Calculations on an SnS-type monolayer of Sn2STe (Sn and S above, Sn and Te below) (uniform polarization reversal at fixed lattice) with r²SCAN (remark: not checked against measurements; the gap closes away from the polar form, so it's sensitive to the k-mesh) yield a switching barrier of 258.76 meV per 4-atom cell.